Computed values

crystal & symmetry & case & method & result \\
\hline
CaLa$_{2}$Ni$_{2}$Pt$_{7}$ & R-3m & - & r2SCAN & La quadrupolar coupling magnitude 1.88 MHz; position of the highest-frequency peak in the lanthanum NQR spectrum 0.404 MHz \\
Sc3Au2Sn & Cmmm & 197Au Mössbauer spectrum & r2SCAN & Au Mössbauer ΔE$_{Q}$ -0.46 mm/s; V$_{zz}$(Au) -4.05 ×10²¹ V/m²; η of the EFG at Au 0.63 \\